Crystal & Space group & System & Method & Remark & Isotropic ¹⁷O hyperfine coupling a [MHz] & Axial ¹⁷O hyperfine coupling b (A∥ = a + 2b) [MHz] & Quadrupole coupling eQVzz/h of ¹⁷O [MHz] & Net spin on the atom (in its Voronoi cell) [electrons] \\
\hline
HfZrO4 & Pc & Sr on Hf's site next to W on Hf's site, polar orthorhombic phase, Hf and Zr in alternate (001) planes, charge +1, spin 1/2, about C1 symmetry, nucleus: O with 2 Hf at 2.02 to 2.15 Å and 1 Zr at 2.16 Å, 4.56 Å from the atom with the most spin & PBEsol on HSE06 geometries & this charge is never the stable one & -2.55 & -5.86 & 1.12 & 0.037 \\
α-alumina & #167 & carbon–carbon defect pair (C_Al–C_Al), charge +3, spin 1/2, about C1 symmetry, nucleus: O with 3 Al at 1.89 to 1.99 Å, with the most spin & PBEsol on HSE06 geometries & - & -25.2 & -84.1 & -7.12 & 0.547 \\
monoclinic HfO2 & P21/c & F on O's site next to In on Hf's site, charge -1, spin 1/2, on the O site with 3 Hf at a mean 2.08 Å, about C1 symmetry, nucleus: O with 2 Hf at 2.01 to 2.02 Å and 1 In at 2.29 Å, 2.29 Å from the atom with the most spin & PBEsol on HSE06 geometries & this charge is never the stable one & -33.4 & -4.66 & 0.85 & 0.041 \\
zircon (ZrSiO4) & - & yttrium at the zirconium position (Y_Zr), charge +1, spin 1, about C1 symmetry, nucleus: O with 1 Si at 1.60 Å, 1 Zr at 2.17 Å and 1 Y at 2.34 Å, 3.15 Å from the atom with the most spin & DD-PBE0 on HSE06 geometries & - & -1.82 & -5.96 & 3.53 & 0.065 \\